DFT results

Within r²SCAN + defect scattering theory, molybdenum disilicide (MoSi<sub>2</sub>) [I4/mmm] (remark: not checked against measurements; this defect holds the excess only below a site fraction of about 6e-09 at 400 °C; only the initial slope, as a whole at.% may add far less; may not be converged with the cell's size) is found to have a residual resistivity per at.% excess Mo in the dilute limit, with Si vacancies as the compensating defect of 699 μΩ cm.